interstitial C near SiO$_{2}$ on the (0001) and (000-1) faces of 4H-SiC (4H-SiC (000-1) C-face/SiO$_{2}$, interface 2, 6.1 Å into the 4H-SiC, charge +2 bonded to 1 C and 2 Si, charge -2 bonded to 4 Si) was studied in TASK (remark: one site in one model; a lower state of another sort isn't counted; the defect moves or rebonds away from this site; its depth differs with its charge; the same calculation in HSE06 missed its lab check), where its thermodynamic charge-state transition energy (-1/-2) measured from the valence band top of 4H-SiC equals 2.31 eV.